Simulation summary

gas-phase ion-pair formation e⁻ + GaMe2(OAc) → GaMe2⁺ + OAc⁻ + e⁻ by CCSD(T)//ωB97X-D3(BJ) (remark: not checked against measurements) -> thermochemical threshold energy at 0 K 7.88 eV
gas-phase dissociative electron attachment e⁻ + Zr(NHMe)(NMe2)3 → Zr(NMe2)3⁻ + NHMe by PBE0-D3(BJ)//ωB97X-D3(BJ) (remark: not checked against measurements) -> thermochemical threshold energy at 0 K 3.76 eV